| crystal | symmetry | case | method | frequency below which heat is carried in 100 nm grains (50%) [cm-1] | frequency below which heat is carried in 100 nm grains (90%) [cm-1] |
|---|---|---|---|---|---|
| BiGeSbO$_{6}$ | P$\bar{3}$1c | absolute temperature 600 K | r²SCAN | 91 | 441 |
| zinc metagermanate | C2/c | absolute temperature 600 K | r²SCAN | 66 | 283 |
| Ca$_{5}$Sb$_{2}$Te$_{2}$ | Cmce | absolute temperature 600 K | r²SCAN+rVV10 | 40 | 126 |
| half-Heusler TiPtSn | - | absolute temperature 300 K | r²SCAN | 73 | 168 |
| Ca$_{2}$Sb | I4/mmm | absolute temperature 600 K | r²SCAN+rVV10 | 69 | 184 |
| RbIn3S5 | P2/m | at 300 K | r²SCAN+rVV10 | 65 | 226 |
| SrCrAsO$_{6}$ | P312 | absolute temperature 300 K | r²SCAN+U | 77 | 210 |
| Cu2HgSnTe3Se | Cm, no. 8 | at 300 K | r²SCAN+rVV10 | 40 | 83 |